According to HSE, RbKSc2As2O (I4mm) has a calculated energy gap of 0.67 eV.
At the GGA-PBEsol level, NaAg3HfS4 (P-43m) shows an arithmetic mean of the Voigt and Reuss shear moduli of 14.02 GPa, a VRH Young's modulus of 37.60 GPa, a c11 of 70.48 GPa, a c12 of 23.85 GPa and a c44 of 9.85 GPa.
At the LDA level, V3Ga (P63/mmc) shows a lowest ω_opt(Γ) (< 0 if imaginary) of -187.0 1/cm.
At the HSE level, Ta2Re4W (C2/m) shows a volume of 15.6 Å3/atom.